Calculated properties

With PBE, we obtain for a neutral O interstitial in Sr4PtAu3As4 (P63/mmc) (24-atom cell, from the pure elements) a formation energy E_f of -2.3 eV.
With PBE, we obtain for neutral antisite Zr on the vanadium sublattice (Zr_{V}) in C15 ZrV2 (Fd-3m) (in the zirconium-rich limit, using a cell of 24 atoms) (remark: doubtful: it includes the strain energy of another functional's geometry) a formation energy E_f of 0.8 eV.
With r²SCAN, we obtain for a neutral Sc vacancy in ScGaN2 (P3m1) (36-atom cell, from the pure elements) a formation energy E_f of 10.1 eV.
With MACE-MPA-0 (machine-learned potential), we obtain for the neutral C self-interstitial (C_{i}) in TiSiC2 (R3m) (vs. pure elements, 28 atoms/cell) a formation energy E_f of 1.1 eV.
Calculations on the neutral Ta self-interstitial (Ta_{i}) in TaNbO5 (Pm) (vs. pure elements, 28 atoms/cell) with PBEsol yield a formation energy E_f of 1.5 eV.
Calculations on a neutral Sn-on-Si antisite in SnSiO4 (P-421m) (24-atom cell, from the pure elements) with PBE+D3(BJ) (remark: doubtful: it includes the strain energy of another functional's geometry) yield a formation energy E_f of 3.9 eV.
Calculations on a neutral vacancy on the Te sublattice (V_{Te}) in a sheet of HfTe2 (in the hafnium-rich limit, using a cell of 36 atoms) with LDA (remark: doubtful: it includes the strain energy of another functional's geometry) yield a formation energy E_f of 1.4 eV.
Calculations on a neutral vacancy on the Te sublattice (V_{Te}) in KLiTe (P4/nmm) (in-plane strain: -1% biaxial, plane: (001), cell size: 24 atoms, μi = μi(pure element)) with LAK (remark: doubtful: it includes the strain energy of another functional's geometry) yield a formation energy E_f of 4.3 eV.
With PET-OMat-S (machine-learned potential), we obtain for a neutral vacancy on the Si sublattice (V_{Si}) in TaSi2 (P3112) (in the silicon-rich limit, using a cell of 27 atoms) a formation energy E_f of 1.8 eV.
Calculations on a neutral vacancy on the Se sublattice (V_{Se}) in Cd2SeTe (P-4m2) (vs. pure elements, 32 atoms/cell) with LDA (remark: doubtful: it includes the strain energy of another functional's geometry) yield a formation energy E_f of 3.0 eV.
With PBEsol, we obtain for a neutral P-on-Sb antisite in Al3PAsSb (Cm) (36-atom cell, from the pure elements) a formation energy E_f of -0.8 eV.
Calculations on a neutral Sb vacancy (3-fold site) in Sb2STe2 (R3m) (35-atom cell, from the pure elements) with PET-OMat-S+D3(BJ) (machine-learned potential) yield a formation energy E_f of 1.1 eV.
Calculations on neutral antisite P on the B sublattice (P_{B}) in AlB2P3 (Cmc21) (vs. pure elements, 72 atoms/cell) with SCAN (remark: doubtful: it includes the strain energy of another functional's geometry) yield a formation energy E_f of 3.1 eV.
With rev-vdW-DF2, we obtain for a neutral vacancy on the Nb sublattice (V_{Nb}) in ZrNb2TaSi8 (C222) (vs. pure elements, 36 atoms/cell) (remark: doubtful: it includes the strain energy of another functional's geometry) a formation energy E_f of 3.7 eV.
Calculations on a neutral Sn interstitial in SnSi3 (C2) (32-atom cell, Si-rich) with vdW-DF-C09 (remark: doubtful: it includes the strain energy of another functional's geometry) yield a formation energy E_f of 1.2 eV.
With PBE+rVV10L, we obtain for neutral antisite Na on the Lu sublattice (Na_{Lu}) in LuNaSSe (I41md) (vs. pure elements, 32 atoms/cell) (remark: doubtful: it includes the strain energy of another functional's geometry) a formation energy E_f of 4.9 eV.